BeCd<sub>3</sub>S<sub>4</sub> (space group I-42m, #121)
functional: DSH
theoretical band gap: 3.18 eV

TaPd<sub>2</sub>Al (space group P4/mmm, #123)
functional: DFT-HSE06
elastic constant C13: 168.8 GPa
elastic constant C33: 259.9 GPa
elastic constant C44: 117.3 GPa
Poisson's ratio (Hill average): 0.327
longitudinal speed of sound in a polycrystal: 5.053 km/s
transverse speed of sound in a polycrystal: 2.560 km/s

HfPt<sub>2</sub>Ga (space group P6<sub>3</sub>/mmc, #194), +1.5% biaxial strain parallel to (11-20)
functional: PET-OMAD-S (machine-learned potential)
lowest optical phonon at the zone centre (negative if imaginary): 57.52 cm⁻¹

RuB (space group P-6m2, #187)
functional: optB88-vdW
volume: 10.2 Å³ per atom

Hg<sub>4</sub>Se<sub>3</sub>Te (space group Pmm2, #25)
functional: Stillinger-Weber (force field)
bulk modulus: 49 GPa

Ti<sub>3</sub>IrCo<sub>2</sub> (space group P4/mmm, #123)
functional: DFT-PBEsol
lowest optical phonon at the zone centre (negative if imaginary): 84.28 cm⁻¹

ZrNi<sub>2</sub>In<sub>3</sub> (space group P6/mmm, #191)
functional: DFT-HSE06
density of states within about 0.2 eV of the Fermi level: 0.342 states/eV per atom

Ba2Mn4PbGe3 (space group Amm2)
functional: PET-OMat-S (machine-learned potential)
remark: doubtful: it relaxed to a cell whose proportions differ from the given one's by over 8%
lowest optical phonon at the zone centre (negative if imaginary): 56.97 cm⁻¹